DFT results

HfV5Cr2 in I4/mmm was studied in SevenNet-l3i5 (machine-learned potential), where its average volume per atom equals 14.0 Å³/atom.
NiFe8Pt3 in P2/m was studied in GGA-PBEsol, where its ΔH_f equals -0.07 eV per atom.
KNaPuCl6 in Cm was studied in MGGAC, where its largest on-site spin moment equals 4.284 Bohr magnetons.
AlB2N2P in P3m1 (on the lattice of GaB2N2P) was studied in r²SCAN, where its average nearest-neighbor distance equals 1.725 angstrom and its average Al-site bond length (first coordination sphere) equals 1.863 angstrom.